- Mo2InGaO8 (space group Imm2), at p = 5 GPa: PBEsol+DMFT computed bandgap energy 0.00 eV